Computed values

Task: estimate the r²SCAN with spin–orbit coupling result for C<sub>7</sub>H<sub>15</sub>F<sub>6</sub>N<sub>2</sub>O<sub>2</sub>P (space group #4).
Answer: r2SCAN gap with the coupling 5.29 eV

Task: estimate the r²SCAN with spin–orbit coupling result for C8H6MoO3 (space group P21/c).
Answer: r2SCAN gap with the coupling 3.67 eV

Task: estimate the r²SCAN with spin–orbit coupling result for Sr5(AsO4)3Cl (space group P63/m).
Answer: r2SCAN gap with the coupling 4.87 eV

Q: What does r²SCAN with spin–orbit coupling give for Fr<sub>3</sub>Hg<sub>2</sub>F<sub>7</sub> (space group #139)?
A: The r2SCAN gap with the coupling is 1.71 eV.

Task: estimate the r²SCAN with spin–orbit coupling result for Zn2Sn2AsP3 (space group C2).
Answer: r2SCAN gap with the coupling 0.96 eV

Q: What does r²SCAN with spin–orbit coupling give for CdIn<sub>2</sub>Cl<sub>2</sub>F<sub>2</sub> (space group #12)?
A: The r2SCAN gap with the coupling is 2.60 eV.

Q: What does r²SCAN with spin–orbit coupling give for C<sub>8</sub>H<sub>8</sub>O<sub>14</sub>P<sub>2</sub>Sn<sub>4</sub> (space group #14)?
A: The r2SCAN gap with the coupling is 2.77 eV.

Task: estimate the r²SCAN with spin–orbit coupling result for LiSH (space group Pmc21).
Answer: r2SCAN gap with the coupling 3.98 eV

Q: What does r²SCAN with spin–orbit coupling give for Rb<sub>3</sub>CeSc<sub>3</sub>Se<sub>8</sub> (space group #166)?
A: The r2SCAN gap with the coupling is 0.86 eV.

Task: estimate the r²SCAN with spin–orbit coupling result for Li<sub>4</sub>Sc<sub>3</sub>GaS<sub>8</sub> (space group #166).
Answer: r2SCAN gap with the coupling 1.09 eV

Task: estimate the r²SCAN with spin–orbit coupling result for Tl3OCl (space group P63/mmc).
Answer: r2SCAN gap with the coupling 1.43 eV

Q: What does r²SCAN with spin–orbit coupling give for C<sub>17</sub>H<sub>16</sub>N<sub>2</sub>O<sub>4</sub> (space group #2)?
A: The r2SCAN gap with the coupling is 3.32 eV.

Q: What does r²SCAN with spin–orbit coupling give for ordered LiI<sub>0.5</sub>Br<sub>0.25</sub>Cl<sub>0.25</sub> (space group #31)?
A: The r2SCAN gap with the coupling is 4.87 eV.

Task: estimate the r²SCAN with spin–orbit coupling result for LiSrYS<sub>3</sub> (space group #12).
Answer: r2SCAN gap with the coupling 2.07 eV

Task: estimate the r²SCAN with spin–orbit coupling result for Sr2AuP (space group P21/m).
Answer: r2SCAN gap with the coupling 0.98 eV

Task: estimate the r²SCAN with spin–orbit coupling result for Ca<sub>3</sub>Be<sub>2</sub>(HPO<sub>4</sub>)<sub>2</sub>(PO<sub>4</sub>)<sub>2</sub>·4H<sub>2</sub>O (space group #14).
Answer: r2SCAN gap with the coupling 6.06 eV

Q: What does r²SCAN with spin–orbit coupling give for Cs<sub>3</sub>AlO<sub>3</sub> (space group #14)?
A: The r2SCAN gap with the coupling is 2.97 eV.

Q: What does r²SCAN with spin–orbit coupling give for CuPO<sub>4</sub> (space group #82)?
A: The r2SCAN gap with the coupling is 0.50 eV.

Task: estimate the r²SCAN with spin–orbit coupling result for BaGeTe2 (space group C2/c).
Answer: r2SCAN gap with the coupling 1.61 eV

Q: What does r²SCAN with spin–orbit coupling give for C14H14Cl2N4Zn (space group P21)?
A: The r2SCAN gap with the coupling is 4.46 eV.

Task: estimate the r²SCAN with spin–orbit coupling result for NaWSbO<sub>6</sub> (space group #74).
Answer: r2SCAN gap with the coupling 3.27 eV

Q: What does r²SCAN with spin–orbit coupling give for In<sub>2</sub>HfF<sub>6</sub> (space group #12)?
A: The r2SCAN gap with the coupling is 2.71 eV.

Q: What does r²SCAN with spin–orbit coupling give for kappa-alumina?
A: The r2SCAN gap with the coupling is 5.99 eV.
Measurements on Al2O3 (sapphire, R-3c) find a band gap of 9.0 eV (300 K).

Task: estimate the r²SCAN with spin–orbit coupling result for Tl3BSe3 (space group P21/m).
Answer: r2SCAN gap with the coupling 0.95 eV

Task: estimate the r²SCAN with spin–orbit coupling result for ordered K<sub>0.25</sub>Na<sub>0.5</sub>Li<sub>0.25</sub>H (space group #63).
Answer: r2SCAN gap with the coupling 4.29 eV

Task: estimate the r²SCAN with spin–orbit coupling result for Sc<sub>4</sub>In<sub>2</sub>O<sub>9</sub> (space group #165).
Answer: r2SCAN gap with the coupling 4.44 eV

Task: estimate the r²SCAN with spin–orbit coupling result for K<sub>2</sub>TiSi<sub>6</sub>O<sub>15</sub> (space group #4).
Answer: r2SCAN gap with the coupling 4.06 eV

Q: What does r²SCAN with spin–orbit coupling give for KCd2RhF8 (space group P2/m)?
A: The r2SCAN gap with the coupling is 1.98 eV.

Task: estimate the r²SCAN with spin–orbit coupling result for NaH6TeO6F (space group R3).
Answer: r2SCAN gap with the coupling 4.71 eV

Task: estimate the r²SCAN with spin–orbit coupling result for CeNBr (space group #129).
Answer: r2SCAN gap with the coupling 1.44 eV

Q: What does r²SCAN with spin–orbit coupling give for Ce<sub>3</sub>N<sub>4</sub> (space group #166)?
A: The r2SCAN gap with the coupling is 1.04 eV.

Task: estimate the r²SCAN with spin–orbit coupling result for K3Na2InO4 (space group P21/c).
Answer: r2SCAN gap with the coupling 2.58 eV